DFT results

According to rev-vdW-DF2, a sheet of SnGeSeTe has a unit cell dimension a of 4.201 angstrom, a unit-cell parameter b of 4.589 angstrom, an average nearest-neighbor distance ⟨dNN⟩ of 2.728 angstrom and a z_max − z_min of the atomic positions of 8.734 angstrom.